DFT results

## LuMg2MnH8 in P-3m1
r²SCAN shifted to the HSE06 gap results
theoretical onset above band gap: 0.61 eV
onset of direct absorption at 10 per μm: 3.57 eV
direct absorption at 589 nm: 0.00 per μm
efficiency of an ideal solar cell 0.5 μm thick by direct absorption: 3.1 %

## Cu1 Nb1 O3 in P-1, no. 2
r²SCAN shifted to the HSE06 gap results
theoretical onset above band gap: 0.21 eV
onset of direct absorption at 10 per μm: 2.61 eV
direct absorption at 589 nm: 0.00 per μm
efficiency of an ideal solar cell 0.5 μm thick by direct absorption: 10.5 %

## TlPdIO6 in P312
r²SCAN shifted to the HSE06 gap results
theoretical onset above band gap: 0.44 eV
onset of direct absorption at 10 per μm: 2.78 eV
direct absorption at 589 nm: 0.00 per μm
efficiency of an ideal solar cell 0.5 μm thick by direct absorption: 7.4 %

## Mn3 Sc3 Se8 in R-3m, no. 166
r²SCAN shifted to the HSE06 gap results
theoretical onset above band gap: 0.25 eV
onset of direct absorption at 10 per μm: 0.83 eV
direct absorption at 589 nm: 11 per μm
efficiency of an ideal solar cell 0.5 μm thick by direct absorption: 13.1 %

## Ag1 Br6 Np1 in C2/m, no. 12
r²SCAN+rVV10 shifted to the HSE06 gap results
theoretical onset above band gap: 0.37 eV
onset of direct absorption at 10 per μm: 1.29 eV
direct absorption at 589 nm: 1.8 per μm
efficiency of an ideal solar cell 0.5 μm thick by direct absorption: 20.4 %

## Au1 O8 P2 U1 in C2/m, no. 12
r²SCAN+U shifted to the HSE06 gap results
theoretical onset above band gap: 0.09 eV
onset of direct absorption at 10 per μm: 2.83 eV
direct absorption at 589 nm: 0.00 per μm
efficiency of an ideal solar cell 0.5 μm thick by direct absorption: 10.1 %

## Ca2 Mn1 N3 in P-1, no. 2
r²SCAN shifted to the HSE06 gap results
theoretical onset above band gap: 0.00 eV
onset of direct absorption at 10 per μm: 2.02 eV
direct absorption at 589 nm: 15 per μm
efficiency of an ideal solar cell 0.5 μm thick by direct absorption: 29.2 %

## KZnSb in P-6m2
r²SCAN+rVV10 shifted to the HSE06 gap results
theoretical onset above band gap: 0.18 eV
onset of direct absorption at 10 per μm: 1.72 eV
efficiency of an ideal solar cell 0.5 μm thick by direct absorption: 27.7 %